Computed values

Within r2SCAN+U+rVV10, cesium rubidium cobalt bromide (CsRbCoBr4) [P21/m] is found to have a largest sphere-integrated spin magnetisation of 2.58 μ_B. Within r2SCAN meta-GGA, the Sr-Pd-Pt-Al compound Sr2PdPtAl4 [Amm2] is found to have an elastic stiffness C11 of 119 GPa, an elastic stiffness C12 of 52.4 GPa, an elastic stiffness C13 of 33.2 GPa, an elastic stiffness C22 of 147 GPa, an elastic stiffness C23 of 28.4 GPa and an elastic stiffness C33 of 78.9 GPa. strontium iridium zinc boride (SrIr2Zn2B) [P4/mmm] was studied in r2SCAN meta-GGA, where its absorptive part of the interband relative permittivity at 3 eV equals 12 and its absorptive part of the interband relative permittivity at 5 eV equals 6.8. Within r2SCAN meta-GGA, the Ti-Pd-Zn compound Ti2Pd8Zn [C2/m] is found to have a reflectance (λ = 450 nm) of 62 %, a reflectance (λ = 550 nm) of 59 %, a reflectance (λ = 633 nm) of 59 % and a reflectance (λ = 650 nm) of 59 %. the Hf-Pt compound HfPt5 [Cmmm] was studied in r2SCAN meta-GGA, where its plasma energy equals 4.65 eV, its v_F,rms equals 4.57 ×10⁵ m/s, its ρλ equals 11.4 ×10⁻¹⁶ Ω m², its lowest plasma frequency ω_p equals 3.95 eV, its max. plasma freq. equals 5.09 eV and its ρλ along the most favorable axis equals 9.48 ×10⁻¹⁶ Ω m². Cu2(PO4)F [C2/c] was studied in r2SCAN meta-GGA, where its elastic stiffness C11 equals 216 GPa, its elastic stiffness C12 equals 102 GPa, its elastic stiffness C13 equals 93.7 GPa, its elastic stiffness C22 equals 267 GPa, its elastic stiffness C23 equals 73.7 GPa and its elastic stiffness C33 equals 181 GPa. RbBiIF3 [C2/m] was studied in r2SCAN+SOC, where its energy separation of the spin-split valence bands equals 0.00 meV, its coefficient α of the SOC-induced valence-band spin splitting equals 0.00 eV Å, its spin-orbit-induced spin splitting in the conduction band equals 0.00 meV and its conduction-band spin-splitting constant α equals 0.00 eV Å. Within r2SCAN meta-GGA, Ta4Nb3Mo [P4/mmm] is found to have an unscreened free-carrier plasma energy ħω_p of 7.67 eV, a lowest unscreened intraband plasma energy over electric-field directions of 6.68 eV, an energy of the lowest plasmon mode of 14.09 eV, a −ε_1/ε_2 at 633 nm of 0.21, an opaque-surface solar absorptance α_sol of 33 % and a luminous transmittance of a 10 nm thick film of 28 %. Ca2MgIr2Sn3 [Cm] was studied in r2SCAN meta-GGA, where its plasma energy equals 3.76 eV, its v_F,rms equals 5.41 ×10⁵ m/s, its ρλ equals 19.7 ×10⁻¹⁶ Ω m², its lowest plasma frequency ω_p equals 2.91 eV, its max. plasma freq. equals 4.61 eV and its ρλ along the most favorable axis equals 13.5 ×10⁻¹⁶ Ω m². Within HSE06 hybrid DFT, barium lanthanum chromium oxide (BaLaCrO4) [I4mm] is found to have a largest absolute integrated magnetization in any Cr atomic sphere of 2.41 μ_B. Within GW (G₀W₀@r2SCAN), BaHf(AsO4)2 [C2/m] is found to have a calculated bandgap of 7.22 eV. Within r2SCAN+rVV10, NaCl-type ErSb is found to have a modulus of elasticity in shear of 44.1 GPa, a Young modulus of 109 GPa, a Poisson's ratio (μ) of 0.24, a ρ of 8.43 g/cm^3, a K of 69.1 GPa and an A^U of 1.1. Within r2SCAN meta-GGA, Sc2MgCoC [P4/mmm] is found to have an elastic stiffness C11 of 224 GPa, an elastic stiffness C12 of 19.5 GPa, an elastic stiffness C13 of 47.4 GPa, an elastic stiffness C33 of 279 GPa, an elastic stiffness C44 of 74.6 GPa and an elastic stiffness C66 of 36.0 GPa. Within r2SCAN+U+rVV10, K2FeCl4 [P21] is found to have a mean Bader basin volume V_Bader of K of 21.2 Å^3, a mean Bader basin volume V_Bader of Fe of 13.1 Å^3 and a mean Bader basin volume V_Bader of Cl of 35.2 Å^3. Within r2SCAN meta-GGA, barium gold tin silicide (BaAu2SnSi) [P4/nmm] is found to have a Ba 5d contribution to N(E_F) in states per eV per Ba atom of 0.39, an Au 5d contribution to N(E_F) in states per eV per Au atom of 0.11, a Sn 5s contribution to N(E_F) in states per eV per Sn atom of 0.084, a Sn 5p contribution to N(E_F) in states per eV per Sn atom of 0.41 and a Si 3p contribution to N(E_F) in states per eV per Si atom of 0.54. Within r2SCAN+U+rVV10, Tl2Cu(SeO3)2 [C2/m] is found to have a mean Bader basin volume V_Bader of Tl of 28.0 Å^3, a mean Bader basin volume V_Bader of Cu of 12.8 Å^3, a mean Bader basin volume V_Bader of Se of 15.4 Å^3 and a mean Bader basin volume V_Bader of O of 14.7 Å^3. Within r2SCAN meta-GGA, sodium cadmium iridium oxide (Na3Cd2IrO6) [C2/m] is found to have an Ir–O nearest-neighbor distance of 1.96 Å, a Cd–O nearest-neighbor distance of 2.30 Å and a Na–O nearest-neighbor distance of 2.33 Å. Within r2SCAN+rVV10, cesium sodium magnesium telluride (CsNaMgTe2) [C2/m] is found to have a hole effective mass along the b axis of 0.60 mₑ, a hole effective mass along a direction 10° from [10−1] of 7.1 mₑ and a hole effective mass along a direction 10° from [101] of 11 mₑ. NiPd [Pmma] was studied in r2SCAN meta-GGA, where its Ni–Pd nearest-neighbor distance equals 2.57 Å. Within r2SCAN meta-GGA, barium yttrium manganese sulfide (BaY2MnS5) [I4/mcm] is found to have a mean atoms-in-molecules (AIM) charge on Ba of 1.52 e, a mean atoms-in-molecules (AIM) charge on Y of 2.03 e, a mean atoms-in-molecules (AIM) charge on Mn of 1.16 e and a mean atoms-in-molecules (AIM) charge on S of -1.35 e. CaGa2Ge2 [P-3m1] was studied in r2SCAN meta-GGA, where its electron occupation of the 4s subshell per gallium atom equals 1.0, its E_F-referenced center of mass of the occupied Ga 4s partial DOS equals -7.13 eV, its electron occupation of the 4p subshell per gallium atom equals 1.9, its E_F-referenced center of mass of the occupied Ga 4p partial DOS equals -4.61 eV, its electron occupation of the 4s subshell per germanium atom equals 1.4 and its E_F-referenced center of mass of the occupied Ge 4s partial DOS equals -8.73 eV. PrBiCu2O2Se2 [P4mm] was studied in r2SCAN meta-GGA, where its energy separation ΔE to the next valence band equals 0.00 eV. Within r2SCAN+rVV10, ordered Hf0.5Ti0.5S2 [C2/m] is found to have a Ti–S nearest-neighbor distance of 2.44 Å and a Hf–S nearest-neighbor distance of 2.52 Å. Tl2VHCl6 [P21/c] was studied in r2SCAN+U+rVV10, where its m_e* equals 6.20 mₑ. Within r2SCAN+rVV10, aluminum tin selenide (Al4SnSe7) [Pc] is found to have a cell volume per atom of 26.4 Å3/atom. Within r2SCAN meta-GGA, the Cr-Pd-Pt compound Cr3PdPt12 [P4/mmm] is found to have a largest sphere-integrated spin magnetisation of 3.27 μ_B. PuAs [Pm-3m] was studied in r2SCAN meta-GGA, where its reflectance (λ = 450 nm) equals 32 %, its reflectance (λ = 550 nm) equals 45 %, its reflectance (λ = 633 nm) equals 51 % and its reflectance (λ = 650 nm) equals 51 %. Within r2SCAN meta-GGA, cerium actinium uranium oxide (CeAc2UO8) [P2/m] is found to have a U–O nearest-neighbor distance of 2.07 Å, a Ce–O nearest-neighbor distance of 2.18 Å and an Ac–O nearest-neighbor distance of 2.50 Å. Within r2SCAN meta-GGA, the Sr-Cu-Au compound Sr2CuAu2 [C2/m] is found to have an electron occupation of the 3d subshell per copper atom of 9.9, an E_F-referenced center of mass of the occupied Cu 3d partial DOS of -2.64 eV, an electron occupation of the 5d subshell per gold atom of 9.8 and an E_F-referenced center of mass of the occupied Au 5d partial DOS of -4.76 eV. Within GW (G₀W₀@r2SCAN), ordered Sr0.5Ca0.5O2 [C2/m] is found to have a calculated minimum direct band gap of 5.78 eV, a quasiparticle weight at the valence band maximum of 0.77, a quasiparticle weight at the conduction band minimum of 0.81, a calculated band gap with SOC of 5.64 eV and a calculated direct gap E_g,dir with spin-orbit coupling included of 5.78 eV. Ti4Mo2Ge3C3 [C2/c] was studied in r2SCAN meta-GGA, where its mean Bader basin volume V_Bader of Ti equals 9.2 Å^3, its mean Bader basin volume V_Bader of Mo equals 13.7 Å^3, its mean Bader basin volume V_Bader of Ge equals 19.9 Å^3 and its mean Bader basin volume V_Bader of C equals 11.6 Å^3. Nb3SeI4Br3 [P3m1] was studied in r2SCAN+rVV10, where its Nb–Se nearest-neighbor distance equals 2.53 Å, its Nb–Br nearest-neighbor distance equals 2.57 Å and its Nb–I nearest-neighbor distance equals 2.90 Å.